According to HSE06 hybrid DFT, S on O's site in InGaZnO4 (P2/m) (with its cations ordered, on the O site with 1 Ga + 3 In neighbours at a mean 2.15 Å, net spin 0 μB at charge +6 and 1 μB at charge +5, in a metastable form at charge +6) (remark: it has rearranged away from the named sites; the same atoms are lower as another defect; one charge is never the lowest (negative U); an unsure charge correction; such values missed their lab check) has a structural relaxation energy of the q = +6 state from the atomic positions of the q = +5 state of 2.16 eV, a Huang–Rhys factor on the q = +6 potential energy surface, starting from the q = +5 structure of 62, a ħΩ (charge +6, +6/+5 configuration coordinate) of 32 meV and a ħΩ (charge +5, +6/+5 configuration coordinate) of 26 meV.

At the r²SCAN on r²SCAN+rVV10 geometries level, a Pca2_1 HfO$_{2}$ (010) slab in vacuum (6 cation layers) (polar c axis, 2 NH substituting for O per face in a 26 Å² surface cell) (remark: not checked against measurements) shows a specific surface energy (mean of both faces, relative to the crystal and free NH3 and H2O at 0 K) of 3.24 J/m², a total energy referenced to the monoclinic (P21/c) bulk crystal and isolated NH$_{3}$ and H$_{2}$O at T = 0 K of 949.5 meV per cation, a parent-crystal ΔE vs. bulk monoclinic (P21/c) of 61.7 meV per cation and an energy of reaction of the bare film with NH$_{3}$ to release H$_{2}$O, per O replaced by NH (exothermic if negative) of 0.955 eV.

At the r²SCAN+rVV10 level, the reaction O-H* + HfCp2Me2 → O-Hf(C5H5)2Me* + CH4 (HfCp2Me2 = bis(cyclopentadienyl)dimethylhafnium) on amorphous SiO2 with 4.1 OH per nm² (1.45 nm² cell) (remark: not checked against measurements; one patch of a glass that a learned potential made; the slab has a lower form) shows a ΔE$_{rxn}$ (separated reactants → adsorbed products) of -2.67 eV, a reaction energy from the separated reactants to the separated products of -2.51 eV and a product desorption energy of 0.16 eV.